DFT results

[rev-vdW-DF2] Ru(acac)3 adsorbed on Ru(10-15) precovered with 4.1 CH3 per nm², 1.69 nm² cell, acac: acetylacetonate: net Bader charge on the adsorbate = -1.26 e, work function change on adsorption = -0.74 eV, highest harmonic wavenumber of the adsorbate = 3142 cm-1
[rev-vdW-DF2] adsorbed WCl on tetragonal WSi₂(112) (Si termination, Si precoverage 12.1 nm⁻²), periodic surface cell of 1.24 square nanometres: net Bader charge on the adsorbate = -0.17 e, work function change on adsorption = 0.08 eV, highest harmonic wavenumber of the adsorbate = 267 cm-1
[rev-vdW-DF2] NH₃(ad) on a Mo(321) slab preloaded with 1.8 acac ligands per nm², 1.67 nm² cell, acac: acetylacetonate (remark: the layer has a lower arrangement that the search missed): net Bader charge on the adsorbate = 0.04 e, work function change on adsorption = -0.30 eV, highest harmonic wavenumber of the adsorbate = 3422 cm-1
[rev-vdW-DF2] CCF₂/Ir(100): net Bader charge on the adsorbate = -0.54 e, work function change on adsorption (one adsorbate per 1.19 nm²) = 0.10 eV, highest harmonic wavenumber of the adsorbate = 1274 cm-1